| Formula | Symmetry | System | Functional | Remark | Substitution energy [eV] |
|---|---|---|---|---|---|
| Mg4Zn3 | P6/mmm | In on the Mg site (In_Mg) (14-fold site), 1 out of 24 | DFT (r2SCAN) | - | 0.18 |
| NbS3-I | P-1 | Si substituting for S (site 4 of 6), 1 in 24 | hybrid DFT (HSE06) | doubtful: it includes the strain energy of another functional's geometry | 2.78 |
| Au8Ga3Sn2 | C2/m | Zn substituting for Ga (8-fold site), 1 in 6 | DFT-PBEsol | - | 0.16 |
| Ca5Zn3 | Fmmm | Mg on the Zn site (Mg_Zn) (site 2 of 3), 1 out of 12 | DFT-PBEsol | - | 0.64 |